Computed values

MACE-MPA-0 (machine-learned potential) gives a neutral O vacancy in Hf6O (P-31m) (28-atom cell, Hf-rich) an E_f of 0.16 eV.

PET-OMAD-S (machine-learned potential) gives V_{Zn}⁰ (next to 4 Ag and 8 Zn) in Ag₂Zn₅Al (I4/mmm) (32-atom supercell, referenced to the pure elements) an E_f of 0.53 eV.

LDA predicts that Ge_{Si}⁰ (3-fold site) in Si₈C₇Ge (F4̄3m) (64-atom supercell, referenced to the pure elements) (remark: doubtful: it includes the strain energy of another functional's geometry) has an E_f of 1.12 eV.

PET-OMat-S (machine-learned potential) predicts that V_{In}⁰ (site 2 of 2) in Y₃Sc₃In₂N₈ (P2/m) (32-atom supercell, referenced to the pure elements) has an E_f of 5.12 eV.